DFT results

With r2SCAN meta-GGA, we obtain for ZrO2:Al,H (antipolar Pbca, Al = 6.25% of cations, H = 3.12% of anions) (stress-free, one quasi-random Zr30Al2O62H2 cell) (remark: not checked against measurements) a smallest pseudocubic lattice constant of 5.026 angstrom, a b_pc (a_pc ≤ b_pc ≤ c_pc) of 5.060 angstrom and a pseudocubic long-axis length of 5.235 angstrom. Calculations on tetragonal (P42/nmc) ZrO2 with Sr on 3.12% of the cation sites, compensating vacancies on 1.56% of the O sites and uncompensated vacancies on 3.12% of the O sites (stress-free, one quasi-random Zr31SrO61 cell) with r²SCAN+rVV10 (remark: not checked against measurements) yield a smallest pseudocubic lattice constant of 5.096 angstrom, a b_pc (a_pc ≤ b_pc ≤ c_pc) of 5.098 angstrom and a pseudocubic long-axis length of 5.184 angstrom. Calculations on ZrO2, tetragonal, S.G. P42/nmc, cation sites 3.12% Ge and 3.12% Ce (stress-free, one quasi-random Zr30GeCeO64 cell) with r2SCAN meta-GGA (remark: not checked against measurements) yield a smallest pseudocubic lattice constant of 5.097 angstrom, a b_pc (a_pc ≤ b_pc ≤ c_pc) of 5.101 angstrom and a pseudocubic long-axis length of 5.231 angstrom. Calculations on HfO2 with the monoclinic P21/c structure, Tb acceptors on 18.8% of the cation sublattice, O-site vacancies (4.69%) providing charge compensation (stress-free, one quasi-random Hf26Tb6O61 cell) with r2SCAN meta-GGA (remark: not checked against measurements) yield a smallest pseudocubic lattice constant of 5.197 angstrom, a b_pc (a_pc ≤ b_pc ≤ c_pc) of 5.216 angstrom and a pseudocubic long-axis length of 5.341 angstrom. Calculations on antipolar orthorhombic (Pbca) HfO2 with Sn on 6.25% of the cation sites (clamped to the polar phase's (001) plane at -2% biaxial strain, in its own lowest orientation, one quasi-random Hf30Sn2O64 cell) with DFT-LDA (remark: not checked against measurements) yield a smallest pseudocubic lattice constant of 4.878 angstrom, a b_pc (a_pc ≤ b_pc ≤ c_pc) of 5.082 angstrom and a pseudocubic long-axis length of 5.180 angstrom. With r2SCAN meta-GGA, we obtain for antipolar Hf0.5Zr0.5O2, orthorhombic, SG 61 (Pbca) (clamped to the polar phase's (101) plane at -2% biaxial strain, in its own lowest orientation, one quasi-random Hf16Zr16O64 cell) (remark: not checked against measurements) a smallest pseudocubic lattice constant of 4.950 angstrom, a b_pc (a_pc ≤ b_pc ≤ c_pc) of 5.068 angstrom and a pseudocubic long-axis length of 5.244 angstrom. With r²SCAN+rVV10, we obtain for P42/nmc-phase ZrO2 whose cation sites are 3.12% Sc and whose anion sites are 1.56% H (stress-free, one quasi-random Zr31ScO63H cell) (remark: not checked against measurements) a smallest pseudocubic lattice constant of 5.079 angstrom, a b_pc (a_pc ≤ b_pc ≤ c_pc) of 5.079 angstrom and a pseudocubic long-axis length of 5.194 angstrom. Calculations on Hf0.5Zr0.5O2 in the polar orthorhombic (Pca2₁) phase with anion-site N (3.12%) and compensating vacancies on 1.56% of the O sites (clamped to the polar phase's (111) plane at 0% biaxial strain, in its own lowest orientation, one quasi-random Hf16Zr16O61N2 cell) with r²SCAN+rVV10 (remark: not checked against measurements) yield a smallest pseudocubic lattice constant of 5.043 angstrom, a b_pc (a_pc ≤ b_pc ≤ c_pc) of 5.081 angstrom and a pseudocubic long-axis length of 5.255 angstrom. With r²SCAN+rVV10, we obtain for monoclinic (P21/c) HfO2 with Ca on 3.12% of the cation sites and W on 3.12% of the cation sites (stress-free, one quasi-random Hf30CaWO64 cell) (remark: not checked against measurements) a smallest pseudocubic lattice constant of 5.094 angstrom, a b_pc (a_pc ≤ b_pc ≤ c_pc) of 5.188 angstrom and a pseudocubic long-axis length of 5.255 angstrom. With r2SCAN meta-GGA, we obtain for antipolar orthorhombic (Pbca) HfO2 with N on 1.56% of the anion sites and H on 1.56% of the anion sites (stress-free, Hf32O62NH cell) (remark: not checked against measurements) a smallest pseudocubic lattice constant of 5.006 angstrom, a b_pc (a_pc ≤ b_pc ≤ c_pc) of 5.070 angstrom and a pseudocubic long-axis length of 5.227 angstrom. With r²SCAN+rVV10, we obtain for HfO2, tetragonal, S.G. P42/nmc, cation sites 3.12% Mg and 6.25% Nb (stress-free, one quasi-random Hf29Nb2MgO64 cell) (remark: not checked against measurements) a smallest pseudocubic lattice constant of 5.040 angstrom, a b_pc (a_pc ≤ b_pc ≤ c_pc) of 5.043 angstrom and a pseudocubic long-axis length of 5.185 angstrom. With r²SCAN+rVV10, we obtain for ZrO2 with the monoclinic P21/c structure, Nd acceptors on 6.25% of the cation sublattice, O-site vacancies (1.56%) providing charge compensation (clamped to the polar phase's (001) plane at -2% biaxial strain, in its own lowest orientation, one quasi-random Zr30Nd2O63 cell) (remark: not checked against measurements) a smallest pseudocubic lattice constant of 4.982 angstrom, a b_pc (a_pc ≤ b_pc ≤ c_pc) of 5.189 angstrom and a pseudocubic long-axis length of 5.369 angstrom. Calculations on tetragonal (P42/nmc) HfO2 doped with Ca on 3.12% of the cation sites, with compensating vacancies on 1.56% and uncompensated vacancies on 3.12% of the O sites (stress-free, one quasi-random Hf31CaO61 cell) with DFT (PBEsol) (remark: not checked against measurements; the tetragonal cell is distorted, and is tetragonal only on average) yield a smallest pseudocubic lattice constant of 5.056 angstrom, a b_pc (a_pc ≤ b_pc ≤ c_pc) of 5.065 angstrom and a pseudocubic long-axis length of 5.153 angstrom. Calculations on HfO2 in the antipolar Pbca structure with a cation-site Ti doping level of 6.25% (clamped to the polar phase's (111) plane at -2% biaxial strain, in its own lowest orientation, one quasi-random Hf30Ti2O64 cell) with DFT (PBEsol) (remark: not checked against measurements) yield a smallest pseudocubic lattice constant of 4.941 angstrom, a b_pc (a_pc ≤ b_pc ≤ c_pc) of 4.998 angstrom and a pseudocubic long-axis length of 5.169 angstrom. With DFT-LDA, we obtain for ZrO2, tetragonal, S.G. P42/nmc, cation sites 6.25% Ca and 12.5% Ta (stress-free, one quasi-random Zr26Ta4Ca2O64 cell) (remark: not checked against measurements) a smallest pseudocubic lattice constant of 5.033 angstrom, a b_pc (a_pc ≤ b_pc ≤ c_pc) of 5.043 angstrom and a pseudocubic long-axis length of 5.103 angstrom. With r2SCAN meta-GGA, we obtain for ZrO2, tetragonal, S.G. P42/nmc, cation sites 3.12% Ba and 3.12% Mo (stress-free, one quasi-random Zr30BaMoO64 cell) (remark: not checked against measurements) a smallest pseudocubic lattice constant of 5.119 angstrom, a b_pc (a_pc ≤ b_pc ≤ c_pc) of 5.129 angstrom and a pseudocubic long-axis length of 5.273 angstrom. Calculations on Sc-substituted Pbca HfO2 (antipolar orthorhombic), Sc/(all cations) = 6.25%, compensating O vacancy site fraction = 1.56% (clamped to the polar phase's (001) plane at +3% biaxial strain, in its own lowest orientation, one quasi-random Hf30Sc2O63 cell) with DFT (PBEsol) (remark: not checked against measurements) yield a smallest pseudocubic lattice constant of 4.878 angstrom, a b_pc (a_pc ≤ b_pc ≤ c_pc) of 5.168 angstrom and a pseudocubic long-axis length of 5.378 angstrom. With DFT-LDA, we obtain for aluminum–gadolinium co-doped tetragonal Hf0.5Zr0.5O2 (P42/nmc), on 3.12% and 3.12% of cation sites respectively, with 1.56% of O sites vacant as compensation (stress-free, one quasi-random Hf15Zr15AlGdO63 cell) (remark: not checked against measurements) a smallest pseudocubic lattice constant of 5.022 angstrom, a b_pc (a_pc ≤ b_pc ≤ c_pc) of 5.029 angstrom and a pseudocubic long-axis length of 5.101 angstrom. With r2SCAN meta-GGA, we obtain for monoclinic (P21/c) ZrO2 with Ge on 6.25% of the cation sites and Ti on 6.25% of the cation sites (stress-free, one quasi-random Zr28Ge2Ti2O64 cell) (remark: not checked against measurements) a smallest pseudocubic lattice constant of 5.118 angstrom, a b_pc (a_pc ≤ b_pc ≤ c_pc) of 5.143 angstrom and a pseudocubic long-axis length of 5.358 angstrom. Calculations on polar orthorhombic (Pca21) Hf0.5Zr0.5O2 with Gd on 12.5% of the cation sites and compensating vacancies on 3.12% of the O sites (clamped to the polar phase's (111) plane at -2% biaxial strain, in its own lowest orientation, one quasi-random Hf14Zr14Gd4O62 cell) with r2SCAN meta-GGA (remark: not checked against measurements) yield a smallest pseudocubic lattice constant of 5.087 angstrom, a b_pc (a_pc ≤ b_pc ≤ c_pc) of 5.125 angstrom and a pseudocubic long-axis length of 5.237 angstrom. Calculations on antipolar orthorhombic (Pbca) Hf0.5Zr0.5O2 with Y on 12.5% of the cation sites and W on 6.25% of the cation sites (stress-free, one quasi-random Hf13Zr13Y4W2O64 cell) with DFT (PBEsol) (remark: not checked against measurements) yield a smallest pseudocubic lattice constant of 5.037 angstrom, a b_pc (a_pc ≤ b_pc ≤ c_pc) of 5.087 angstrom and a pseudocubic long-axis length of 5.251 angstrom. Calculations on HfO2 in the polar orthorhombic (Pca2₁) phase with anion-site N (3.12%) and compensating vacancies on 1.56% of the O sites (clamped to the polar phase's (001) plane at -2% biaxial strain, in its own lowest orientation, Hf32O61N2 cell) with r2SCAN meta-GGA (remark: not checked against measurements) yield a smallest pseudocubic lattice constant of 4.931 angstrom, a b_pc (a_pc ≤ b_pc ≤ c_pc) of 5.138 angstrom and a pseudocubic long-axis length of 5.266 angstrom. With HSE06 hybrid DFT, we obtain for (Ge, Ce) co-doped monoclinic Hf0.5Zr0.5O2 (P21/c) with 3.12% Ge and 3.12% Ce on the cation sites (stress-free, one quasi-random Hf15Zr15GeCeO64 cell) (remark: not checked against measurements) a smallest pseudocubic lattice constant of 5.142 angstrom, a b_pc (a_pc ≤ b_pc ≤ c_pc) of 5.167 angstrom and a pseudocubic long-axis length of 5.344 angstrom. Calculations on monoclinic (P21/c) HfO2 with Sc on 12.5% of the cation sites and Mo on 6.25% of the cation sites (stress-free, one quasi-random Hf26Sc4Mo2O64 cell) with DFT-LDA (remark: not checked against measurements) yield a smallest pseudocubic lattice constant of 5.029 angstrom, a b_pc (a_pc ≤ b_pc ≤ c_pc) of 5.126 angstrom and a pseudocubic long-axis length of 5.189 angstrom. With DFT (PBEsol), we obtain for antipolar orthorhombic (Pbca) ZrO2 with N on 3.12% of the anion sites and F on 3.12% of the anion sites (stress-free, Zr32O60N2F2 cell) (remark: not checked against measurements) a smallest pseudocubic lattice constant of 5.034 angstrom, a b_pc (a_pc ≤ b_pc ≤ c_pc) of 5.089 angstrom and a pseudocubic long-axis length of 5.247 angstrom. With r2SCAN meta-GGA, we obtain for polar orthorhombic (Pca21) HfO2 with Mg on 6.25% of the cation sites and compensating vacancies on 3.12% of the O sites (clamped to the polar phase's (111) plane at -2% biaxial strain, in its own lowest orientation, one quasi-random Hf30Mg2O62 cell) (remark: not checked against measurements) a smallest pseudocubic lattice constant of 5.007 angstrom, a b_pc (a_pc ≤ b_pc ≤ c_pc) of 5.034 angstrom and a pseudocubic long-axis length of 5.188 angstrom. Calculations on oxygen-deficient Hf0.5Zr0.5O2 in the antipolar Pbca phase, with 1.56% of oxygen sites empty and no charge compensation (clamped to the polar phase's (111) plane at +2% biaxial strain, in its own lowest orientation, one quasi-random Hf16Zr16O63 cell) with DFT (PBEsol) (remark: not checked against measurements) yield a smallest pseudocubic lattice constant of 5.061 angstrom, a b_pc (a_pc ≤ b_pc ≤ c_pc) of 5.087 angstrom and a pseudocubic long-axis length of 5.278 angstrom. With DFT-LDA, we obtain for ZrO2, tetragonal, S.G. P42/nmc, cation sites 12.5% La and 6.25% W (stress-free, one quasi-random Zr26La4W2O64 cell) (remark: not checked against measurements; the tetragonal cell is distorted, and is tetragonal only on average) a smallest pseudocubic lattice constant of 5.092 angstrom, a b_pc (a_pc ≤ b_pc ≤ c_pc) of 5.136 angstrom and a pseudocubic long-axis length of 5.182 angstrom. With r²SCAN+rVV10, we obtain for Sc-substituted Pbca Hf0.5Zr0.5O2 (antipolar orthorhombic), Sc/(all cations) = 12.5%, compensating O vacancy site fraction = 3.12% (clamped to the polar phase's (001) plane at 0% biaxial strain, in its own lowest orientation, one quasi-random Hf14Zr14Sc4O62 cell) (remark: not checked against measurements) a smallest pseudocubic lattice constant of 5.044 angstrom, a b_pc (a_pc ≤ b_pc ≤ c_pc) of 5.080 angstrom and a pseudocubic long-axis length of 5.216 angstrom. Calculations on Ti-doped orthorhombic Pbcn Hf0.25Zr0.75O2 with 3.12% of cation sites doped (stress-free, one quasi-random Zr24Hf7TiO64 cell) with r2SCAN meta-GGA (remark: not checked against measurements) yield a smallest pseudocubic lattice constant of 4.960 angstrom, a b_pc (a_pc ≤ b_pc ≤ c_pc) of 5.217 angstrom and a pseudocubic long-axis length of 5.716 angstrom. With r²SCAN+rVV10, we obtain for antipolar orthorhombic (Pbca) ZrO2 with La on 12.5% of the cation sites and compensating vacancies on 3.12% of the O sites (clamped to the polar phase's (001) plane at 0% biaxial strain, in its own lowest orientation, one quasi-random Zr28La4O62 cell) (remark: not checked against measurements) a smallest pseudocubic lattice constant of 5.140 angstrom, a b_pc (a_pc ≤ b_pc ≤ c_pc) of 5.183 angstrom and a pseudocubic long-axis length of 5.275 angstrom. Calculations on (Sc, Mo) co-doped monoclinic HfO2 (P21/c) with 6.25% Sc and 3.12% Mo on the cation sites (stress-free, one quasi-random Hf29Sc2MoO64 cell) with DFT-LDA (remark: not checked against measurements) yield a smallest pseudocubic lattice constant of 5.040 angstrom, a b_pc (a_pc ≤ b_pc ≤ c_pc) of 5.133 angstrom and a pseudocubic long-axis length of 5.207 angstrom.